Compound & Space group & System & Theory & Remark & Result \\
\hline
Ba2V2O7 & P-1 & Mo substituting for V (5-fold site), 1 in 8 & TM & - & net spin moment of the cell 1 μB; largest spin moment on one atom 0.685 μB \\
monoclinic indium orthovanadate & C2/m & substitutional Ti impurity at the In site (Ti_In) (site 2 of 2), 1 in 4 & optB88-vdW & - & net spin moment of the cell 0.999 μB; largest spin moment on one atom 0.719 μB \\
BaLaAgS₃ & P2₁/m & neutral S-on-Ag antisite defect (S_Ag), 24-atom cell & DFT (PBEsol) & doubtful: the moment doesn't fit the electron count, so bands are partly filled on this k-mesh & net spin moment of the cell 0.768 μB; largest spin moment on one atom 0.162 μB \\
Rb₂TeO₄ (rubidium tellurate) & I4/mmm & neutral F interstitial (Fᵢ), 35-atom cell & r2SCAN+rVV10 & - & net spin moment of the cell 1 μB; largest spin moment on one atom 0.157 μB \\
Rb₂ZrF₆ (rubidium hexafluorozirconate) & P3̄m1 & substitutional S impurity at the F site (S_F), 1 in 18 & r2SCAN meta-GGA & - & net spin moment of the cell 1 μB; largest spin moment on one atom 0.711 μB \\
CdI2-type nickel(IV) oxide & - & substitutional Zn impurity at the Ni site (Zn_Ni), 5.56% Zn & r2SCAN+D3(BJ) & - & net spin moment of the cell 2 μB; largest spin moment on one atom 0.287 μB \\
Rb₂LiVO₄ & Cmc2₁ & neutral Rb-site vacancy (v_Rb) (7-fold site), 32-atom cell & MS-PBEl & - & net spin moment of the cell 1 μB; largest spin moment on one atom 0.134 μB \\
CaV2O6 & C2/m & W substituting for V, 1 in 6 & DFT (PBEsol) & - & net spin moment of the cell 1 μB; largest spin moment on one atom 0.197 μB \\
YSc₅InN₇ & Cm & neutral Sc-site vacancy (V_Sc) (site 4 of 5), 28-atom cell & rMS-RPBEl & doubtful: the moment doesn't fit the electron count, so bands are partly filled on this k-mesh & net spin moment of the cell 2.126 μB; largest spin moment on one atom 0.334 μB \\
Sc6NiGa2 & P-62m & neutral Ga-on-Sc antisite (13-fold site), 27-atom cell & r2SCAN meta-GGA & doubtful & net spin moment of the cell 8.389 μB \\
MgZrTiO5 & Cmc21 & N substituting for O (site 5 of 5), 3.33% N & HSE06 hybrid DFT & - & net spin moment of the cell 1 μB; largest spin moment on one atom 0.663 μB \\
Sn2TiO4 & P42/mbc & W substituting for Sn, 1 in 8 & optPBE-vdW & doubtful: the moment doesn't fit the electron count, so bands are partly filled on this k-mesh & net spin moment of the cell 0.666 μB; largest spin moment on one atom 0.262 μB \\
ScIn3Al4N8 & P3m1 & Cd substituting for Al (site 2 of 4), 25% Cd & BEEF-vdW & doubtful: the moment doesn't fit the electron count, so bands are partly filled on this k-mesh & net spin moment of the cell 0.895 μB; largest spin moment on one atom 0.581 μB \\
La₂O₃ (lanthanum(III) oxide) & C2/m & substitutional F impurity at the O site (F_O) (6-fold site), under -1% of biaxial strain in the (11-20) plane, 1 in 18 & DFT (PBEsol) & doubtful & net spin moment of the cell 0.330 μB; largest spin moment on one atom 0.019 μB \\
Ga₄Al₂BP₇ & R3m & substitutional Ge impurity at the Al site (Ge_Al) (site 2 of 2), 1 in 6 & WC & doubtful & net spin moment of the cell 0.480 μB; largest spin moment on one atom 0.049 μB \\
RuCo₂Ni₃Al₆ & Pmm2 & neutral Ni-site vacancy (V_Ni) (next to 8 Al, 5 Ni and 1 Ru), 24-atom cell & HSE06 hybrid DFT & doubtful & net spin moment of the cell 3.389 μB; largest spin moment on one atom 1.293 μB \\
L12 PtNi₃ & Pm3̄m & substitutional Ca impurity at the Ni site (Ca_Ni), 1 in 24 & r2SCAN meta-GGA & doubtful & net spin moment of the cell 20.68 μB \\
In₆GaP₄As₃ & P1 & neutral In-on-P antisite defect (In_P) (site 3 of 4), 28-atom cell & r2SCAN+D3(BJ)-ATM & doubtful & net spin moment of the cell 0.142 μB; largest spin moment on one atom 0.021 μB \\
Zn2SeTe & P3m1 & Sb substituting for Te (site 3 of 4), 1 in 12 & r2SCAN meta-GGA & doubtful: the moment doesn't fit the electron count, so bands are partly filled on this k-mesh & net spin moment of the cell 0.552 μB; largest spin moment on one atom 0.088 μB \\
Fe₃Al₂Si₃ & P1̄ & substitutional Ta impurity at the Al site (Ta_Al) (13-fold site), 1 in 8 & r2SCAN meta-GGA & doubtful & net spin moment of the cell 2 μB; largest spin moment on one atom 1.048 μB \\
K₂AgVSe₄ & Fddd & substitutional Cl impurity at the Se site (Cl_Se), 1 in 16 & DFT (PBEsol) & doubtful: it relaxed to a cell whose proportions differ from the given one's by over 8% & net spin moment of the cell 1 μB; largest spin moment on one atom 0.894 μB \\
reidite (zirconium orthosilicate) & I4₁/a & substitutional C impurity at the O site (C_O), 1 in 16 & optPBE-vdW & - & net spin moment of the cell 2 μB; largest spin moment on one atom 0.739 μB \\
palmierite-type Ba₃Nb₂O₈ & R3̄m & substitutional Ge impurity at the O site (Ge_O) (2-fold site), 1 in 32 & r2SCAN meta-GGA & - & net spin moment of the cell 2 μB; largest spin moment on one atom 0.624 μB \\
Lu2Ti2O7 & C2/m & Hf substituting for Lu, 1 in 6 & r2SCAN meta-GGA & - & net spin moment of the cell 1 μB; largest spin moment on one atom 0.297 μB \\